Task: estimate the HSE06 hybrid DFT result for Pt$_2$AuCu (P4/mmm) (in the Ni$_2$AuCu lattice).
Answer: calculated band gap 0.0 eV

Task: estimate the r2SCAN meta-GGA result for Sr$_2$ZrPbO$_6$ (P2$_1$/c).
Answer: calculated band gap 2.8 eV

Task: estimate the r2SCAN meta-GGA result for Y$_3$LuB$_4$ (Cm) ((001) plane strained biaxially by +0.8%).
Answer: calculated band gap 0.0 eV

Task: estimate the SCAN result for SrCa$_3$Hg$_2$Ge$_2$ (P$\bar{4}$m2).
Answer: calculated band gap 0.0 eV